Q: What does r2SCAN meta-GGA give for the (001) surface of Rh3Pd in P4/mmm?
A: The γ_surf is 2.04 J/m^2.